First-principles data

Q: What does DFT-HSE06 give for Ga1 Rh2 V1 in P4/mmm?
A: The theoretical bandgap energy is 0.00 eV.

Q: What does HISS give for the (110) Ag1 Mg4 Sc3 surface in P4/mmm (4.9 Å thin film)?
A: The theoretical bandgap energy is 0.00 eV.

Q: What does DFT-HSE06 give for the (112̄0) Sc2 Y3 surface in R3̄m (6.8 Å thin film)?
A: The theoretical bandgap energy is 0.00 eV.

Q: What does DFT-HSE06 give for the (110) Co1 Cs3 H6 surface in Fm3̄m (12.4 Å thin film)?
A: The theoretical bandgap energy is 2.76 eV.

Q: What does DFT-HSE06 give for the (101) Cu4 Ir1 Ni1 surface in P4/mmm (10.1 Å thin film)?
A: The theoretical bandgap energy is 0.00 eV.

Task: estimate the DFT-HSE06 result for a (001) film of As1 Rh1 Te1 (around 12 angstroms thick, outermost arsenic swapped out for antimony).
Answer: theoretical bandgap energy 0.63 eV

Q: What does DFT (LDA) give for the (010) Bi1 Ga2 In6 surface in C2/m (4.7 Å thin film)?
A: The theoretical bandgap energy is 0.00 eV.

Task: estimate the HISS result for the (101) Al2 Cu1 Sc3 surface in P4/mmm (9.2 Å thin film).
Answer: theoretical bandgap energy 0.00 eV

Task: estimate the DFT-HSE06 result for the (001) surface of Ni4ZnO5 in Immm (14.6 Å film) (remark: not the ground state).
Answer: theoretical bandgap energy 1.88 eV

Q: What does DFT-HSE06 give for the (100) Cl4 Cs2 I2 Nb1 surface in I4/mmm (7.7 Å thin film)?
A: The theoretical bandgap energy is 0.00 eV.

Task: estimate the DFT-HSE06 result for Ga2 Ti1 in I4₁/amd.
Answer: theoretical bandgap energy 0.00 eV

Task: estimate the HISS result for As1 S2 in C2.
Answer: theoretical bandgap energy 3.12 eV

Q: What does DFT-HSE06 give for Tl2CdGeSe4 in I-42m?
A: The theoretical bandgap energy is 1.29 eV.
Experimentally, it has a band gap of 1.71 eV (tetragonal).

Q: What does DFT-HSE06 give for Co3Zn in R-3m?
A: The theoretical bandgap energy is 0.00 eV.

Task: estimate the HSE12s result for Co2 Ir6 Rh1 Ti3 in P2/m.
Answer: theoretical bandgap energy 0.00 eV

Q: What does DFT-HSE06 give for the (100) Cd2 Se1 Te2 Zn1 surface in I4̄m2 (6.6 Å thin film)?
A: The theoretical bandgap energy is 2.19 eV.

Q: What does mTASK give for Bi1 Ga2 Sb1 in P4̄m2?
A: The theoretical bandgap energy is 0.00 eV.

Task: estimate the N12-SX result for Al1 Ca4 Ga3 O10 in C2.
Answer: theoretical bandgap energy 4.65 eV

Task: estimate the mTASK result for Ga1 Pt1 Si1 in P4/nmm.
Answer: theoretical bandgap energy 0.00 eV

Task: estimate the optPBE-vdW result for a (100) film of Pt4Ni5 (about 8 Å thick ({110} on the underlying cubic axes), with Cu for the outermost Ni).
Answer: theoretical bandgap energy 0.00 eV

Q: What does HISS give for Fe4 Os3 Ru1 Sn4 Zr4 in P4̄3m?
A: The theoretical bandgap energy is 1.79 eV.

Task: estimate the DFT-PBEsol result for CaBi2O4 in C2/m.
Answer: theoretical bandgap energy 1.79 eV

Task: estimate the DFT-HSE06 result for CoNi3GeSi3 in R3.
Answer: theoretical bandgap energy 0.00 eV

Q: What does DFT-HSE06 give for the (001) F2 O4 Pb2 S1 surface in C2/c (16.4 Å thin film)?
A: The theoretical bandgap energy is 5.10 eV.

Q: What does DFT-HSE06 give for the (101) Ba1 O6 Sc2 Sr2 surface in I4/mmm (12.0 Å thin film)?
A: The theoretical bandgap energy is 3.98 eV.

Task: estimate the DFT-HSE06 result for the (001) surface of Rb2MgCl2Br2 in I4/mmm (8.4 Å film).
Answer: theoretical bandgap energy 5.62 eV

Q: What does DFT-HSE06 give for Ge2 Rh2 Tb1 in I4/mmm?
A: The theoretical bandgap energy is 0.00 eV.

Q: What does DFT-HSE06 give for a (11-20) film of La1 Sr2 Te3 (film thickness ~9 Å, {110}-oriented with respect to the parent cubic axes)?
A: The theoretical bandgap energy is 0.00 eV.

Task: estimate the HSE03+SOC result for a (11-20) film of Ca1 Ni1 Si2 (film thickness ~8 Å, plane indexed on the ordered lattice).
Answer: theoretical bandgap energy 0.00 eV

Q: What does AM05 give for Ba1 O2 S1 Sn1 in P4/mmm?
A: The theoretical bandgap energy is 0.00 eV.

Q: What does rev-vdW-DF2 give for the (010) Cu13 Pt2 surface in P1̄ (10.7 Å thin film)?
A: The theoretical bandgap energy is 0.00 eV.

Q: What does DFT-HSE06 give for the (112̄0) In1 Se2 Y1 surface in R3m (4.0 Å thin film)?
A: The theoretical bandgap energy is 2.80 eV.